TiOsRuSi (titanium osmium ruthenium silicide) [F-43m] by WC (remark: doubtful: it includes the strain energy of another functional's geometry) => formation energy referenced to the Fm-3m phases of TiRu2Si and TiOs2Si -1.212 meV/atom
Ti2OsRu3Si2 (titanium osmium ruthenium silicide) [Pn-3m] by optB86b-vdW (remark: doubtful: it includes the strain energy of another functional's geometry) => formation energy referenced to the Fm-3m phases of TiRu2Si and TiOs2Si 0.632 meV/atom